Computed values

InCu4Mn [F-43m], uniaxial strain ε = +1% along [110]
functional: PET-OMat-S (machine-learned potential)
lowest zone-centre optic mode frequency (negative when imaginary): 62.91 1/cm

ordered In0.8Al0.2P0.8Sb0.2 [Imm2]
functional: PET-OMAD-S (machine-learned potential)
lowest zone-centre optic mode frequency (negative when imaginary): 40.14 1/cm
lattice thermal conductivity at 300 K, averaged over x, y and z: 10.24 W m-1 K-1
isotropic average of the lattice thermal conductivity tensor at 300 K in the absence of isotopic disorder: 10.27 W m-1 K-1

SiGe2 [Pnnm]
functional: PET-OMat-S (machine-learned potential)
lowest zone-centre optic mode frequency (negative when imaginary): -44.69 1/cm

ordered Hf0.8Zr0.2S1.8Te0.2 [P3m1]
functional: r2SCAN+D3(BJ)
lowest zone-centre optic mode frequency (negative when imaginary): 12.66 1/cm

MoNb2O8 [P1], (001)-plane biaxial strain: +2.4%
functional: r²SCAN
lowest zone-centre optic mode frequency (negative when imaginary): 63.25 1/cm
average electronic part of the relative permittivity: 4.577
static refractive index n(0) averaged over directions: 2.139

WMo2S4Te2 [Cm], +2% uniaxial strain along [010], other dimensions held
functional: r2SCAN+D3(BJ)
lowest zone-centre optic mode frequency (negative when imaginary): 89.45 1/cm

ThSrBr6 [R-3], (0001)-plane biaxial strain: -2%
functional: r²SCAN
lowest zone-centre optic mode frequency (negative when imaginary): 35.00 1/cm
average electronic part of the relative permittivity: 3.209
static refractive index n(0) averaged over directions: 1.791
birefringence (ne − no): 0.005

Sr4NiPtCu2P4 [Imm2], +1% biaxial strain in the (001) plane
functional: MACE-MPA-0 (machine-learned potential)
lowest zone-centre optic mode frequency (negative when imaginary): 65.32 1/cm

Ti4RuPd [P4/mmm], -3% biaxial strain in the (001) plane
functional: r²SCAN
lowest zone-centre optic mode frequency (negative when imaginary): 102.0 1/cm

NbV2SiC4 [P3m1]
functional: r²SCAN
lowest zone-centre optic mode frequency (negative when imaginary): 90.89 1/cm

BiZn2Sr2SbF2 [P4mm]
functional: r²SCAN
lowest zone-centre optic mode frequency (negative when imaginary): 35.58 1/cm

Hg3Zn2S5 [R3m]
functional: GGA-PBEsol
lowest zone-centre optic mode frequency (negative when imaginary): 20.82 1/cm
basal-plane (⊥ c) lattice thermal conductivity at T = 300 K: 1.367 W m-1 K-1

CoNbTi4 [P4/mmm], [001], [100] shear strain component = +4.5%
functional: r²SCAN
lowest zone-centre optic mode frequency (negative when imaginary): 91.95 1/cm

K3Rb3OSe2 [Fmm2], same cell size and shape as Rb3K3OTe2
functional: r²SCAN
lowest zone-centre optic mode frequency (negative when imaginary): -46.21 1/cm
average electronic part of the relative permittivity: 3.664
static refractive index n(0) averaged over directions: 1.914

ordered ZrS0.5Se0.5Te [P3m1]
functional: rVV10
lowest zone-centre optic mode frequency (negative when imaginary): 23.87 1/cm

ilmenite-type SnCaO3
functional: rigid-ion Morse (force field)
lowest zone-centre optic mode frequency (negative when imaginary): 175.2 1/cm